Calculations on RaAc2O4 (space group I-42d) with r²SCAN yield a crystal density of 9.50 g/cm^3, an energy relative to competing phases of 103 meV per atom and a crystal binding energy relative to isolated atoms of 6.03 eV/atom.